Computed values

## cubic lithium magnesium antimonide (LiMgSb) (F-43m)
r2SCAN results
volume: 21.2 Å³ per atom

## orthorhombic CaN6 (Fddd)
the study of doping limits (r2SCAN, against HSE06's band edges) results
n-type doping limit below the conduction band minimum: -0.06 eV
lowest Fermi level attainable by p-type doping, referenced to the VBM: 2.86 eV

## AcPd2Al5 (Immm)
r2SCAN results
enthalpy of formation: -0.73 eV per atom

## triclinic barium magnesium tungsten oxide (Ba7MgW8O32) (P1)
B3LYP results
calculated smallest valence-to-conduction band separation at the same k-point: 6.34 eV
crystallographic density Dx: 6.00 g/cc
energy relative to competing phases: 28 meV per atom

## NiPt3Si4 (P21/m), temperature: 1600
PET-MAD, by classical dynamics at 300 K results
linear thermal expansivity at 300 K by molecular dynamics using a universal machine-learned force field: 10.2 10⁻⁶/K

## TbCu3Te3 (R-3), (0001) surface
r2SCAN results
γ_surf: 0.18 J/m²

## triclinic CrLi8Mg7O16Rb8 (P1)
r2SCAN results
bulk modulus K: 52 GPa

## BaCoSiO4 (P63)
r2SCAN+U results
remark: the magnetic order is undecided
magnetic moment per atom: 0.00 μB per atom